Simulation summary

ZnAl2S4 in I-4; r2SCAN; hole mass (in the ab plane) 1.9 m_e; hole mass (along c) 2.1 m_e
O9Pu2Rb3Sr in Cm, no. 8; r2SCAN; electron effective mass 8.80 m_e
AgCa2O8Rh3 in R3m, no. 160; r2SCAN; formation energy -1.51 eV/atom
TaV2Pt in Ama2; r2SCAN; formation energy -0.47 eV/atom